Calculated properties

Task: estimate the r²SCAN result for a free-standing 0.23 nm thick (10-10) film of Ru [P6₃/mmc, hexagonal] (2 atomic layers, both faces Ru-terminated and cut 0.78 Å above the next layer) (remark: the relaxation wasn't fully converged; magnetic here, unlike the bulk, perhaps spuriously).
Answer: electronic density of states at the Fermi energy, N(E_F) 1.10 states/(eV atom)

Q: What does PBEsol on rescaled r2SCAN geometries give for a free-standing 1.91 nm thick (110) film of AlIr [Pm3̄m, cubic] (9 atomic layers)?
A: The electronic density of states at the Fermi energy, N(E_F) is 0.231 states/(eV atom).

Q: What does PBEsol on rescaled r2SCAN geometries give for a free-standing 1.86 nm thick (100) film of Au [Fm3̄m, cubic] (9 atomic layers)?
A: The electronic density of states at the Fermi energy, N(E_F) is 0.282 states/(eV atom).

Q: What does RPBE on rescaled r2SCAN geometries give for a free-standing 1.1 nm thick (100) film of CoSi [P2₁3, cubic] (20 atomic layers, both faces Co/Si-terminated and cut 0.87 Å above the next Co/Si layer, with 5.2 F atoms/nm² adsorbed in an ordered layer on the top face) (remark: functionals differ widely on its moments)?
A: The DOS at E_F per conductor atom is 0.570 states/(eV atom).

Q: What does r²SCAN give for a free-standing 1.9 nm thick (110) film of RuAl [Pm-3m] (9 atomic layers, with 7.9 N atoms/nm² adsorbed in an ordered layer on the top face)?
A: The DOS at E_F per conductor atom is 0.864 states/(eV atom).

Task: estimate the RPBE on rescaled r2SCAN geometries result for a free-standing 0.63 nm thick (100) film of Mo [Im-3m] (4 atomic layers, with 10.1 N atoms/nm² adsorbed in an ordered layer on the top face) (remark: functionals differ widely on its moments).
Answer: DOS at E_F per conductor atom 1.51 states/(eV atom)

Q: What does LDA on PBEsol geometries give for randomly placed interstitial N atoms in Rh [Fm-3m] (5.8 per 100 lattice sites)?
A: The electronic density of states at the Fermi energy, N(E_F) is 1.4 states/(eV atom).

Q: What does GGA-PBEsol give for a free-standing 0.61 nm diameter [2-1-10] nanowire of Co [P6₃/mmc, hexagonal] (7 atoms per repeat) (remark: a lower magnetic state may have been missed)?
A: The electronic density of states at the Fermi energy, N(E_F) is 1.59 states/(eV atom).

Q: What does PBEsol + non-self-consistent spin-orbit coupling on rescaled r2SCAN geometries give for a free-standing 1.21 nm thick (100) film of AsTa [I4₁md, tetragonal] (7 atomic layers) (remark: functionals differ widely on its moments)?
A: The electronic density of states at the Fermi energy, N(E_F) is 0.486 states/(eV atom).

Task: estimate the PBEsol + non-self-consistent spin-orbit coupling on rescaled r2SCAN geometries result for a free-standing 1.82 nm thick (100) film of Ta [Im-3m] (11 atomic layers).
Answer: electronic density of states at the Fermi energy, N(E_F) 1.20 states/(eV atom)

Task: estimate the r2SCAN on PBEsol geometries result for randomly placed Sc vacancies in ScSi [Cmcm] (6.2 per 100 lattice sites, or 12% of the Sc sites).
Answer: electronic density of states at the Fermi energy, N(E_F) 0.48 states/(eV atom)

Task: estimate the PBEsol + non-self-consistent spin-orbit coupling on rescaled r2SCAN geometries result for a free-standing 0.43 nm thick (0001) film of NTa [P6̄m2, hexagonal] (3 atomic layers, both faces Ta-terminated) (remark: functionals differ widely on its moments).
Answer: electronic density of states at the Fermi energy, N(E_F) 1.19 states/(eV atom)

Task: estimate the r²SCAN result for a free-standing 0.4 nm thick (001) film of Mo₂N [I4₁/amd, tetragonal] (6 atomic layers).
Answer: electronic density of states at the Fermi energy, N(E_F) 0.687 states/(eV atom)

Q: What does RPBE on rescaled r2SCAN geometries give for a free-standing 1.31 nm diameter [100] nanowire of Ag [Fm3̄m, cubic] (32 atoms per repeat)?
A: The electronic density of states at the Fermi energy, N(E_F) is 0.343 states/(eV atom).

Task: estimate the r²SCAN result for a free-standing 2.99 nm thick (110) film of NTi [Fm3̄m, cubic] (20 atomic layers).
Answer: electronic density of states at the Fermi energy, N(E_F) 0.412 states/(eV atom)

Task: estimate the PBEsol on rescaled r2SCAN geometries result for a free-standing 0.77 nm thick (100) film of NiSi [Pnma, orthorhombic] (12 atomic layers, both faces Si-terminated and cut 0.87 Å above the next Ni layer, with 5.4 Cl atoms/nm² adsorbed in an ordered layer on the top face).
Answer: DOS at E_F per conductor atom 0.403 states/(eV atom)

Task: estimate the LDA on PBEsol geometries result for randomly placed interstitial C atoms in NiSi2 [Fm-3m] (2.9 per 100 lattice sites) (remark: many defects may have changed form on relaxing).
Answer: electronic density of states at the Fermi energy, N(E_F) 0.28 states/(eV atom)

Task: estimate the r2SCAN on PBEsol geometries result for randomly placed interstitial O atoms in CoSi₂ [Fm3̄m, cubic] (12.1 per 100 lattice sites).
Answer: electronic density of states at the Fermi energy, N(E_F) 0.25 states/(eV atom)

Q: What does GGA-PBEsol give for randomly placed Si atoms on W sites in WSi2 [I4/mmm] (3.2 per 100 lattice sites, or 10% of the W sites)?
A: The electronic density of states at the Fermi energy, N(E_F) is 0.22 states/(eV atom).

Task: estimate the LDA on PBEsol geometries result for amorphous Ta54Al36C10 (melt-quenched) (remark: a learned potential made the glass).
Answer: Fermi-level density of states 0.55 states/(eV atom)

Task: estimate the PBEsol on rescaled r2SCAN geometries result for a free-standing 3.92 nm thick (111) film of Cu [Fm3̄m, cubic] (19 atomic layers).
Answer: electronic density of states at the Fermi energy, N(E_F) 0.302 states/(eV atom)

Q: What does LDA on PBEsol geometries give for antisite disorder in AlTi₃ [P6₃/mmc, hexagonal] (long-range order parameter 0.75, where 1 is ordered and 0 random)?
A: The electronic density of states at the Fermi energy, N(E_F) is 0.79 states/(eV atom) and the energy per atom relative to the perfect crystal is 0.048 eV per atom.

Task: estimate the LDA on PBEsol geometries result for randomly placed Pd atoms on Al sites in Al₃Pd₂ [P3̄m1, trigonal] (6.0 per 100 lattice sites, or 10% of the Al sites).
Answer: electronic density of states at the Fermi energy, N(E_F) 0.32 states/(eV atom)

Q: What does GGA-PBEsol give for randomly placed interstitial O atoms in NbSi₂ [P6₂22, hexagonal] (5.8 per 100 lattice sites)?
A: The electronic density of states at the Fermi energy, N(E_F) is 0.32 states/(eV atom).

Q: What does r²SCAN give for a free-standing 0.71 nm thick (111) film of Al₃Sc [Pm3̄m, cubic] (3 atomic layers, with 3.5 N atoms/nm² adsorbed in an ordered layer on the top face)?
A: The DOS at E_F per conductor atom is 0.560 states/(eV atom).

Task: estimate the RPBE on rescaled r2SCAN geometries result for a free-standing 1.69 nm thick (111) film of PtAl [P213] (24 atomic layers, unlike faces with the top one Pt-terminated and cut 0.87 Å above the next Al layer).
Answer: electronic density of states at the Fermi energy, N(E_F) 0.308 states/(eV atom)

Task: estimate the GGA-PBEsol result for randomly placed Zr atoms on Al sites in Al₃Zr [I4/mmm, tetragonal] (D023 structure, 2.9 per 100 lattice sites, or 4% of the Al sites).
Answer: electronic density of states at the Fermi energy, N(E_F) 0.34 states/(eV atom)

Q: What does r2SCAN on PBEsol geometries give for randomly placed Ru atoms on Ta sites in TaC [Fm-3m] (2.9 per 100 lattice sites, or 6% of the Ta sites)?
A: The electronic density of states at the Fermi energy, N(E_F) is 0.28 states/(eV atom).

Q: What does GGA-PBEsol give for Al₃V in amorphous form (melt-quenched) (remark: a learned potential made the glass)?
A: The Fermi-level density of states is 0.58 states/(eV atom) and the energy above the I4/mmm crystal is 0.239 eV/atom.

Q: What does LDA on PBEsol geometries give for amorphous Sc80Al20 (melt-quenched) (remark: a learned potential made the glass)?
A: The Fermi-level density of states is 1.4 states/(eV atom).

Q: What does RPBE on rescaled r2SCAN geometries give for a free-standing 0.67 nm thick (111) film of Ir [Fm-3m] (3 atomic layers, with 7.8 O atoms/nm² adsorbed in an ordered layer on the top face) (remark: functionals differ widely on its moments)?
A: The DOS at E_F per conductor atom is 1.47 states/(eV atom).

Q: What does RPBE on rescaled r2SCAN geometries give for a free-standing 0.63 nm diameter [10-10] nanowire of MoP [P-6m2] (12 atoms per repeat, as Mo6P6) (remark: partly reconstructed from the ideal cut)?
A: The electronic density of states at the Fermi energy, N(E_F) is 0.405 states/(eV atom).